Computed values

Within DFT (r2SCAN), O2SSbZr4 (space group P-6m2, no. 187) is found to have a formation energy of -1.78 eV/atom.
Within vdW-DF-cx, the scandium hafnium indium carbide Sc2HfInC (space group P4/mmm, no. 123) is found to have a formation energy of -0.71 eV/atom.
the Re-Fe-Pd compound ReFePd (space group P3m1, no. 156) was studied in DFT (PBEsol) (remark: not the ground state; doubtful), where its formation energy equals 0.12 eV/atom.
S3SbY4 (space group Cmmm, no. 65) was studied in MACE-MPA-0 (machine-learned potential), where its formation energy equals -1.75 eV/atom.
the Ta-Ir-Ni compound TaIrNi (space group P6_3/mmc, no. 194) was studied in DFT (PBEsol), where its formation energy equals -0.49 eV/atom.
BrClGeH2O2Sr (space group Cm, no. 8) was studied in DFT (r2SCAN), where its formation energy equals -1.65 eV/atom.
the sodium gold copper selenide Na2AuCuSe2 (space group C2/m, no. 12) was studied in r2SCAN+D3(BJ)-ATM, where its formation energy equals -0.66 eV/atom.
the silver copper sulfide Ag3CuS2 (space group R-3m, no. 166) was studied in SCAN+rVV10, where its formation energy equals -0.07 eV/atom.